Calculated properties

crystal  system  theory  remark  result
amorphous SiO2 with 4.1 OH per nm²  reaction O-H* + Ru(tmm)(CO)3 → O-Ru(CO)3(tmm·H)* (Ru(tmm)(CO)3 = tricarbonyl(trimethylenemethane)ruthenium) at a full inhibitor layer of 1,3-diisopropylimidazol-2-ylidene (bound by IiPr + H* → C9H17N2*; 0.7 per nm²), 1.45 nm² cell, gas at 10 Pa  transition-state theory on ωB97M-V//r2SCAN+rVV10  not checked against measurements; one patch of a glass that a learned potential made; the slab has a lower form; with estimated vibrations  Arrhenius activation energy of the reaction from the adsorbed state at 250 °C 1.19 eV; log10(k/s⁻¹) from the adsorbed state at 250 °C 1.2; log10(k_rev/s⁻¹) at 250 °C 0.1; log10 of the site-normalized forward reaction rate in s⁻¹ at 250 °C, treating the reaction as irreversible -6.4
hydroxylated monoclinic HfO2(-111), with 2.3 terminal OH and 2.3 bridging OH per nm²  reaction Mo(CO)6 → MoC6O6* (in which the surface's O-H bond parts), 1.31 nm² cell, gas at 10 Pa  transition-state theory on HSE06-D3(BJ)//r2SCAN+rVV10  r2SCAN+rVV10 missed its lab check on sticking probabilities  Arrhenius activation energy of the reaction from the adsorbed state at 250 °C 0.64 eV; log10(k/s⁻¹) from the adsorbed state at 250 °C 5.6; log10(k_rev/s⁻¹) at 250 °C 5.0; log10 of the site-normalized forward reaction rate in s⁻¹ at 250 °C, treating the reaction as irreversible 0.5
amorphous MoO3 slab with a surface OH density of 4.1 per nm², modeling the native oxide on molybdenum  reaction O-H* + MoCl5 → O-MoCl4* + HCl at a full inhibitor layer of (dimethylamino)trimethylsilane (bound by SiMe3(NMe2) + H* → SiC3H9* + C2H7N; 2.7 per nm²), less one molecule per cell,, 10 Pa gas pressure, 1.46 nm² cell  transition-state theory on optB88-vdW//r2SCAN+rVV10  not checked against measurements; from a constrained structure, not a true saddle; one patch of a glass that a learned potential made; the products lie above the transition state; with estimated vibrations  Arrhenius activation energy of the reaction from the adsorbed state at 400 °C 0.66 eV; log10(k/s⁻¹) from the adsorbed state at 400 °C 8.2; log10 of the reactive sticking coefficient at 400 °C -0.4
amorphous Al2O3 with 7.2 OH per nm²  reaction O-H* + MoCl5 → O-MoCl4* + HCl at a full inhibitor layer of (dimethylamino)dimethyl(3,3,3-trifluoropropyl)silane (bound by SiMe2(C2H4CF3)(NMe2) + H* → SiC5H10F3* + C2H7N; 1.8 per nm²), 1.11 nm² cell, gas at 10 Pa  transition-state theory on rev-vdW-DF2//r2SCAN+rVV10  not checked against measurements; an unconfirmed saddle; one patch of a glass that a learned potential made; the slab has a lower form; with estimated vibrations  Arrhenius activation energy of the reaction from the adsorbed state at 400 °C 1.16 eV; log10(k/s⁻¹) from the adsorbed state at 400 °C 5.1; log10(k_rev/s⁻¹) at 400 °C 6.2; log10 of the reactive sticking coefficient at 400 °C -10.6
bare TiN(100)  reaction MoO2Cl2 → MoO2Cl* + Cl* at a full inhibitor layer of butanoic acid (bound by nPrCOOH → C4H7O2* + ½ H2; 5.6 per nm²), 1.78 nm² cell, gas at 10 Pa  transition-state theory on rev-vdW-DF2//r2SCAN+rVV10  not checked against measurements; from a constrained structure, not a true saddle; its electronic state is in doubt; the adsorbed precursor is ionized, so this holds only at about one per cell; with estimated vibrations  Arrhenius activation energy of the reaction from the adsorbed state at 400 °C 3.35 eV; log10(k/s⁻¹) from the adsorbed state at 400 °C -14.5
non-crystalline TiO2 with 4.1 surface OH groups per square nanometer  reaction O-H* + TiCl4 → O-TiCl3* + HCl at a full inhibitor layer of acetylacetone (enol) (bound by Hacac + OH* → C5H7O2* + H2O; 2.0 per nm²), less one molecule per cell,, 10 Pa gas pressure, 1.46 nm² cell  transition-state theory on optB88-vdW//r2SCAN+rVV10  not checked against measurements; one patch of a glass that a learned potential made; with estimated vibrations  Arrhenius activation energy of the reaction from the adsorbed state at 250 °C 0.51 eV; log10(k/s⁻¹) from the adsorbed state at 250 °C 8.2; log10(k_rev/s⁻¹) at 250 °C 8.7; Arrhenius activation energy for desorption of the gaseous product at 250 °C 0.31 eV; 250 °C desorption rate constant of the gaseous product, as log10(k/s⁻¹) 12.2; log10 of the reactive sticking coefficient at 250 °C -0.2
bare Ru(0001) surface  reaction Ru(PhEt)(Et-chd) → Ru(PhEt)* + Et-chd* (Ru(PhEt)(Et-chd) = (1-ethyl-1,4-cyclohexadiene)(ethylbenzene)ruthenium) at a full inhibitor layer of (dimethylamino)trimethylsilane (bound by SiMe3(NMe2) → SiC5H14N* + ½ H2; 1.9 per nm²), 10 Pa gas pressure, 1.57 nm² cell  transition-state theory on optB88-vdW//r2SCAN+rVV10  not checked against measurements; from a constrained structure, not a true saddle; the inhibitors move aside, over an unknown barrier; with estimated vibrations  Arrhenius activation energy of the reaction from the adsorbed state at 250 °C 2.75 eV; log10(k/s⁻¹) from the adsorbed state at 250 °C -11.5
bare CoSi2(111) slab with a Si-Co-Si top trilayer  reaction MoO2Cl2 → MoO2Cl* + Cl* at a full inhibitor layer of butanethiol (bound by BuSH → C4H9S* + H*; 3.6 per nm²), less one molecule per cell,, 10 Pa gas pressure, 1.10 nm² cell  transition-state theory on r2SCAN+rVV10  not checked against measurements; with estimated vibrations  Arrhenius activation energy of the reaction from the adsorbed state at 400 °C 0.34 eV; log₁₀ of the Arrhenius prefactor for the surface reaction starting from the adsorbed state, in s⁻¹, at 400 °C 13.2; log10(k/s⁻¹) from the adsorbed state at 400 °C 10.7; log10(k_rev/s⁻¹) at 400 °C 11.8; log10 of the site-normalized forward reaction rate in s⁻¹ at 400 °C, treating the reaction as irreversible 4.2